gaseous Al(SiMe3)Cl, name: chloro(trimethylsilyl)aluminium by ωB97X-D3(BJ) => Al–Si distance 2.479 Å, Al–Cl distance 2.135 Å, angle Cl-Al-Si 109 °
gas-phase silylation Al(CH3CH(CH3)O)(CH3)2 + SiH4 → Al(CH3CH(CH3)O)(SiH3)(CH3) + CH4 by ωB97X-D3(BJ) => interatomic distance R(Al-Si) of the newly created bond in the first product 2.44 Å, BO_Mayer(Al–Si) of the new bond in product 1 0.92, charge on Al in the first product from Hirshfeld population analysis 0.52 e, H-C distance (new bond, second product) 1.10 Å, MBO of the newly formed H–C bond in product 2 1.00
gaseous Al(SiH3)2⁺, singlet, cation of: bis(silyl)aluminium by ωB97X-D3(BJ) => central atom–ligand distance d(Al–Si) 2.446 Å, θ_Si-Al-Si 180 °
gaseous Al(SiMe3)3 by PBE0-D3(BJ) => Al-Si bond distance, center to ligand 2.473 Å, q(Al) of the central atom, IAO 0.16 e, atoms-in-molecules (AIM) charge of the central Al atom 1.82 e
silyl-transfer reaction AlH(CH$_{3}$)$_{2}$ + SiH$_{2}$Cl$_{2}$ → Al(SiHCl$_{2}$)(CH$_{3}$)$_{2}$ + H$_{2}$ in the gas phase by ωB97X-D3(BJ) => interatomic distance R(Al-Si) of the newly created bond in the first product 2.44 Å, BO_Mayer(Al–Si) of the new bond in product 1 0.80, charge on Al in the first product from Hirshfeld population analysis 0.51 e, d(H–H) of the new bond in the second product 0.76 Å, MBO of the newly formed H–H bond in the second product 1.00
the gas-phase silylation AlF3 + SiH2Cl2 → Al(SiHCl2)F2 + HF by ωB97X-D3(BJ) => interatomic distance R(Al-Si) of the newly created bond in the first product 2.42 Å, BO_Mayer(Al–Si) of the new bond in product 1 0.89, charge on Al in the first product from Hirshfeld population analysis 0.64 e, H-F distance (new bond, second product) 0.93 Å, MBO of the newly formed H–F bond in product 2 0.97
gaseous Al(SiH3)2⁻, singlet, anion of: bis(silyl)aluminium by ωB97X-D3(BJ) => central atom–ligand distance d(Al–Si) 2.526 Å, θ_Si-Al-Si 83 °